Computed values

IrSi (Pnma), Ir-Si divacancy / PBEsol (remark: the same calculation in r2SCAN missed its lab check on diffusion in compounds; the perfect crystal would probably distort at 0 K; a lower path may exist; the crystal distorts easily, so it may depend on the cell; may not be converged with the cell's size) / total activation enthalpy of diffusion along [100], ΔHf + ΔHm, at stoichiometry and 300 °C: 5.17 eV / activation energy for diffusion along b (formation + migration), stoichiometric crystal at 300 °C: 4.77 eV / activation enthalpy for diffusion parallel to c, ΔHf + ΔHm, at stoichiometry and 300 °C: 5.17 eV
Ni adatom on Si-terminated fluorite NiSi2(311), lowest-energy termination, no surface reconstruction / r2SCAN (remark: this method missed its lab check on pure metals' adatoms; its lowest form is Ni on Si's site plus Si adatom; which defect holds an off-stoichiometry is unsure; a lower path may exist; a lower form of the defect may exist; this ideal face wouldn't be stable in equilibrium) / sum of formation and migration energies for diffusion along [0-11], stoichiometric composition at 300 °C: 1.75 eV / activation energy for diffusion perpendicular to [0-11] (formation + migration), stoichiometric crystal at 300 °C: 2.66 eV
orthorhombic Rh2Si (Pnma, #62), point defect Si_i / r2SCAN (remark: this method missed its lab check on diffusion in compounds) / activation enthalpy for diffusion parallel to c, ΔHf + ΔHm, at stoichiometry and 300 °C: 5.04 eV